DFT results

Crystal; Space group; Method; Magnetic anisotropy energy density [MJ/m³]; MAE [meV per magnetic atom]
tetragonal CrCo2Pt9; P4/mmm, No. 123; r2SCAN + spin-orbit coupling; -0.33; -0.12
tetragonal Zr2MnNi9; P4/mmm, No. 123; r2SCAN + spin-orbit coupling; -0.067; -0.031